Formula; Symmetry; Case; Theory; Theoretical largest energy gap near the Fermi level [eV]; Theoretical energy gap between occupied and unoccupied states [eV]
trigonal Ga6 S3 Se2 Te1; P3m1; Si(Ga) (site 5 of 6), 16.7% Si substitution; LDA; 0.672; 0.000
monoclinic ordered ZnSnP1.5Sb0.5; C2; -; evGW0@PBEsol; 0.780; 0.780